First-principles data

Task: estimate the HISS result for Zn2Ba2O2SeTe (No. 156).
Answer: theoretical smallest direct gap 2.281 eV